Crystal, Space group, Case, Theory, Work function [eV], expt.
Th₃Si₂, P4/mbm, (110) face, PBE, 2.97, -
PbAuCa, Pmmn, (011) face, r²SCAN, 3.63, -
hexagonal close-packed aluminum, -, (101̄0) face, r²SCAN, 4.20, "Al (Fm-3m): work function 4.08 eV (approximate, electrode metal)"
Ga₂Th, P6/mmm, (112̄1) face, PBE, 3.69, -
RhNiY₂, Fm3̄m, "(110) face, spin polarisation off", r²SCAN, 3.38, -
Hf₉Sc₂N₁₂, R3̄m, (0001) face, r²SCAN, 6.73, -
TiPt, Cmcm, (010) surface, PBE, 4.56, -
IrCa₂, I4/mcm, (110) face, PBE, 2.56, -
In₃La, Pm3̄m, (111) face, r²SCAN+rVV10, 3.71, -
ThBa₂P₂, P3̄m1, (0001) face, r²SCAN+rVV10, 3.11, -
Zr₂BaTeSe₃, I4/mmm, (001) face, r²SCAN+rVV10, 3.98, -
ZrSi2, Cmcm, (111) surface, r²SCAN+rVV10, 4.06, ZrSi2 (Cmcm): work function 3.9 eV (approximate mid-value of reported values)
Ir6Sn5B2, P-62m, (10-10) surface, r²SCAN, 4.65, -
Ir₂PaNa, Fm3̄m, (110) face, r²SCAN, 3.30, -
WAl, P4/nmm, (001) surface, PBE, 3.67, -
ZrGaS, P4/nmm, (001) face, r²SCAN+rVV10, 4.92, -
BaLa2C6, Fmmm, (100) surface, r²SCAN+rVV10, 2.30, -
TcNb, Pm3̄m, (110) face, PBE, 4.49, -
TiRu₂Si, Fm3̄m, (110) face, r²SCAN+rVV10, 4.45, -
Ni₄KSe₂, Cmmm, (010) face, PBE, 1.43, -
AuTh₂, I4/mcm, (101) face, PBE, 3.27, -
Pt₄CsP, P4/mmm, (001) face, r²SCAN, 0.97, -
Heusler SnZrRh₂, Fm3̄m, (111) face, r²SCAN, 4.72, -
Ba2Th3Ge4, P-3m1, (0001) surface, r²SCAN, 2.34, -
C11b Ni₂Ta, -, "(001) face, spin polarisation off", PBE, 5.00, -
Pt₂CsP₂, I4/mmm, (103) face, PBE, 3.76, -
IrThCa, Pnma, (101) face, r²SCAN+rVV10, 2.96, -
Zr₃Si₄Te₂, I4/mmm, (001) face, r²SCAN, 4.71, -
SnPt₄RhP, P4/mmm, (001) face, r²SCAN, 5.58, -
PdLi₂Sb, Fm3̄m, (311) face, r²SCAN, 3.52, -
IrB (iridium monoboride), P6̄m2, (112̄0) face, r²SCAN+rVV10, 5.48, -
L12 Ni₃Ge, -, "(111) face, spin polarisation off", PBE, 4.89, -